DFT-r2SCAN gives Li3NbSeTe3 (space group R3m) an elastic Debye temperature of 118.3 K.
SevenNet-0+D3(BJ) (machine-learned potential) predicts that Hf₂N₂Se (space group Immm) has an elastic Debye temperature of 282.5 K.